SCAN+rVV10 predicts that rhombohedral Ti3Nb2Al2 [R-3m, no. 166] has a density of states within about 0.2 eV of the Fermi energy of 1.111 states/eV per atom.